Calculated properties

| Crystal | Case | Functional | Remark | Result |
|---|---|---|---|---|
| isolated slab with 12 metal-atom layers built from bulk ferroelectric Pca21 ZrO2 in the (011) orientation | polar axis c, with 1 × (OH⁻ added on the positive face and H⁺ added on the negative face) per 38 Å² cell | r²SCAN on r²SCAN+rVV10 geometries | not checked against measurements; the bare film is only metastable | energy of reaction of the pristine film with H2O, per charge pair formed on its faces (negative if exothermic) -3.642 eV |
| isolated slab with 8 metal-atom layers built from bulk ferroelectric Pca21 HfO2 in the (101) orientation | polar axis c, with 1 × (F⁻ added on the positive face and H⁺ added on the negative face) per 36 Å² cell | HSE06 on r²SCAN+rVV10 geometries | not checked against measurements; the bare film is only metastable | energy of reaction of the pristine film with HF, per charge pair formed on its faces (negative if exothermic) -3.543 eV |
| isolated slab with 8 metal-atom layers built from bulk P42/nmc Hf0.5Zr0.5O2 in the (112) orientation | indexed on a 3.6 × 3.6 × 5.2 Å cell, Hf and Zr in alternate planes, with 1 HCl taken up on each face per 37 Å² cell | r²SCAN+rVV10 | not checked against measurements; it may have no barrier to the lower form; rough, as the bare film leaves this phase; only metastable | reaction energy per HCl taken up by the bare film (negative if exothermic) -2.245 eV |